Simulation summary

1. Pt₄Rh (#166), substitutional Pd impurity at the Pt site (next to 12 Pt), 1/28 substitution: HSE (remark: doubtful: it includes the strain energy of another functional's geometry) substitution energy -0.12 eV
2. ordered CsAu₂As₀.₅P₀.₅ (#38): GGA-PBEsol formation energy -0.34 eV per atom
3. In₂Ir (#140): HSEsol computed band gap 0.00 eV
4. Y2Sc2BiTe3 (Cmmm): PET-MAD-S 1.6 (machine-learned potential) transverse speed of sound in a polycrystal 2.014 km/s, elastic Debye temperature 220.9 K
5. Al₃CuSc₂YGe₂ (#38): v2-sregTM density of states within about 0.2 eV of the Fermi level 0.472 states/eV per atom
6. ordered Mg₀.₂₅Zn₀.₅Hg₀.₂₅Te (#82): GGA-PBEsol (remark: doubtful) static dielectric constant 12.7
7. Al₃Ga₂N₄P (#160), neutral Al vacancy (site 2 of 3), 30-atom simulation cell, with respect to the elemental phases: r²SCAN formation energy 0.61 eV
8. SiO2 (P1): WC (remark: doubtful: it includes the strain energy of another functional's geometry) formation energy -2.74 eV per atom; vs measured: SiO2 (cristobalite): formation enthalpy -909.5 kJ/mol (298 K, marked uncertain)